Calculated properties

formula & space group & functional & N(E) within ~0.4 eV of EF [states/eV per atom] \\
\hline
orthorhombic ordered W₁.₅Mo₁.₅Al & Pmm2 & BEEF-vdW & 0.425 \\